First-principles data

r²SCAN+rVV10 predicts that ordered Mg0.5Cd0.5Se (space group Pc, no. 7) has a shear modulus of elasticity of 16.1 GPa, an elastic modulus of 43.4 GPa, a Poisson's ratio ν of 0.34, a mass per unit volume of 4.71 g/cm³, a bulk modulus B of 44.5 GPa and a universal elastic anisotropy index of 0.67.